Calculated properties

| crystal | space group | case | method | remark | result |
|---|---|---|---|---|---|
| amorphous InGaZnO4 with a surface OH density of 6.9 nm⁻² | - | band of the bend of OH bonded to Ga and In (the 2nd highest in wavenumber of 3 such; one mode per cell) at the reacting site before the step O-H* + O-AlMe2* → (O)2AlMe* + CH4 (earlier: AlMe3 monomer binds at O-H and loses Me as CH4), 1.2 nm² cell | rev-vdW-DF2 | such values missed their lab check in r2SCAN+rVV10; one small patch, and a learned potential made the glass | harmonic frequency ω 802 cm⁻¹ |
| oxygen vacancy near the Si4O5N2/Si(001) interface | - | 1.5 Å into the amorphous Si4O5N2 from interface 1 | r2SCAN meta-GGA | one site in one model; shallow levels aren't counted | equilibrium charge state for any Fermi level position in the Si gap 0.00 e |
| germanium (100) surface in the 2×1 reconstruction with one fluorine atom at each end of every dimer | - | etch step (*Ge)2(*GeF)GeF + H2O(g) + H2O(g) → (*Ge)2(*GeF)Ge(OH) + HF(g) + H2O(g) (H2O replacing F, with a second H2O as the proton's relay), 1.28 nm² cell | HSE06-D3(BJ)//r2SCAN+rVV10 with a CCSD(T) cluster correction | not checked against measurements | coadsorption energy E_coads of both reactant molecules (negative = bound) -1.29 eV; reaction energy from separated reactants to separated products 0.11 eV; reaction energy ΔE_r (free reactants to adsorbed products, desorption excluded) -1.07 eV; product desorption energy (total for both gas molecules) 1.17 eV |
| ScAl7N8 | Cm | Re on Al's site, an ordered alloy, on the 2a site with 4 N neighbours at a mean 1.91 Å | DD-RSH-CAM | - | 0–0 transition energy for electron capture starting from charge state +2 3.22 eV; lattice reorganization energy λ (e⁻ capture, initial q = +2) 0.69 eV; avg. phonon energy (e⁻ capture at q = +2) 87 meV; lower limit of the Huang-Rhys parameter for electron capture at q = +2 7.9; classical barrier for electron capture by multiphonon emission at a center of charge +2 2.32 eV; PL band maximum ħω_max for radiative capture of a CBM electron in charge state +2 2.53 eV |
| wurtzite AlN | P63mc | Ca on Al's site next to Zr on Al's site, charge 0, atom: N with 2 Al at 1.85 Å, 1 Zr at 2.00 Å and 1 Ca at 2.23 Å, 2.0 Å from the defect | HSE06 ΔSCF on r2SCAN geometries | such values missed their lab check | N 1s core-level shift (CLS) referenced to the ideal bulk crystal -0.52 eV |
| silicon vacancy close to the Si(001)/HfSiO4 interface | - | 8.6 Å into the Si from interface 1, the upper (001) face of Si against HfSiO4, at a site bonded to 4 Si | HSE06 hybrid DFT | one site in one model | M_tot (spin) for charge state +1 1 μB; minimum Si–Si distance across the vacancy (q = +1) 3.72 angstrom; largest Hirshfeld-projected spin on any one atom, an Si atom, charge state +1 0.35 μB |
| CH3 on Co/Si-terminated CoSi(100) with 3.4 preadsorbed CO per nm² | - | 1.17 nm² cell | rev-vdW-DF2 | this method missed its lab check on clean surfaces | adsorption energy, with more negative values meaning stronger binding -2.49 eV; change in E_ads with respect to the pristine surface (positive = less strongly bound) -0.19 eV |
| luzonite Ga0.75Al0.25As | P-43m | Au_Al, an ordered alloy | r2SCAN with HSE06 band edges | not converged with the cell's size; spin-orbit coupling matters here, and is left out; less sure for a partly filled d or f shell; a lower state may be missing | acceptor ionization energy (0/-) 0.48 eV; transition level ε(0/-) measured down from the CBM 1.19 eV |
| Si–N bond cleavage by H3PO4 together with H3O⁺ in the silicon nitride cluster model Si(OH)F2-NHSiH3 in aqueous solution | - | 3 further explicit waters, etchant at 1 mol/L, its parts already together, associative path | LC-ωPBE-D3(BJ)/SMD//B3LYP-D4 | this method missed its lab check; ωB97M-V's Si-N barriers are far below those from measured etch rates | ΔG‡ at 25 °C (maximum rise in G from the reactants or any prior minimum) 55.7 kJ/mol; log10 of the per-bond transition state theory rate in s⁻¹ at 25 °C with 1 M preformed etchant complex 3.0 |
| initially bare amorphous HfO2, then modified (O replaced by 2 F: 7.5 per nm²) | - | recoil ejection of HfF from the surface, kick along the outward normal to the group HfF as a whole, which has 6 Hf-F bonds to the surface and whose Hf lies 1.82 Å below the highest atom, 1.19 nm² cell at 0 K, one trajectory after a recoil of 8.571 eV, the departing fragment being the kicked atoms with any ligands that hung on them, less any that have broken away | r2SCAN molecular dynamics | may be off, as the trajectory didn't conserve energy well; a learned potential made the glass | rise of the departing fragment at 20.04 fs 0.56 angstrom; rise of the departing fragment at 41.04 fs 1.05 angstrom; rise of the departing fragment at 69.59 fs 1.51 angstrom; rise of the departing fragment at 119.34 fs 2.02 angstrom; rise of the departing fragment at 179.34 fs 2.52 angstrom; rise of the departing fragment at 248.34 fs 3.01 angstrom |
| substrate-free ZrO2 film 6 cation layers thick, cut parallel to the (-111) plane of the monoclinic P21/c crystal | - | bare, doped with 2 Gd for Zr and 1 O vacancy per 44 Å² cell, dopants in the outermost cation layer | r2SCAN+rVV10 | not checked against measurements | layer-resolved mean bond-vector change on doping, cation layer 1 from the dopant side 0.46 angstrom; layer-resolved mean bond-vector change on doping, cation layer 2 from the dopant side 0.08 angstrom; layer-resolved mean bond-vector change on doping, cation layer 3 from the dopant side 0.02 angstrom; layer-resolved mean bond-vector change on doping, cation layer 4 from the dopant side 0.01 angstrom; layer-resolved mean bond-vector change on doping, cation layer 5 from the dopant side 0.00 angstrom; layer-resolved mean bond-vector change on doping, cation layer 6 from the dopant side 0.00 angstrom |
| α-aluminum oxide | - | Pb_Al, net spin 0 μB at charge +1 and 1 μB at charge 0 | HISS | such barriers missed their lab check, and real ones can be far lower | classical electron capture barrier at charge +1 from the configuration coordinate diagram 1.13 eV; electron capture barrier from Marcus theory (initial charge state +1) 1.25 eV; classical h⁺ capture barrier (CCD curve crossing, q_initial = 0) 2.19 eV; Marcus activation energy for hole capture by the defect in charge state 0 1.54 eV |